DFT results

PdSn in Pnma, +1% biaxial strain in the (010) plane, other dimensions held; RPBE; density of electronic states g(E) within roughly 0.2 eV on either side of the Fermi level: 0.282 states/eV per atom; strain energy per atom: 2.362 meV per atom; average of the two in-plane principal stresses (tension taken as positive): 1.618 GPa
NiCu₂Al in P2/m, (010) biaxial strain, ε = +3.6%; LDA; density of electronic states g(E) within roughly 0.2 eV on either side of the Fermi level: 0.414 states/eV per atom; mean Fermi velocity ⟨vF⟩: 5.637 10⁵ m/s; strain energy per atom: 21.98 meV per atom; average of the two in-plane principal stresses (tension taken as positive): 8.678 GPa
Ni₄As₃Bi in Pmm2, -0.5% uniaxial strain parallel to [100]; revPBE; density of electronic states g(E) within roughly 0.2 eV on either side of the Fermi level: 0.628 states/eV per atom
Ta₂NbSi₆ in C222; SCAN; density of electronic states g(E) within roughly 0.2 eV on either side of the Fermi level: 0.352 states/eV per atom